Computed values

Q: What does r2SCAN+rVV10 give for Br3 I1 Tc1 (Cc, no. 9)?
A: The E above hull is 6 meV/atom, the cohesive energy Ec is 2.98 eV/atom, the mass density is 4.99 g/cm3 and the DFT+SOC formation energy is -0.470 eV/atom.

Task: estimate the r²SCAN result for Mg2Ir2PdZn5 (P4/mbm).
Answer: average Bader charge of Mg 1.59 e, average Bader charge of Ir -1.76 e, average Bader charge of Pd -0.50 e and average Bader charge of Zn 0.17 e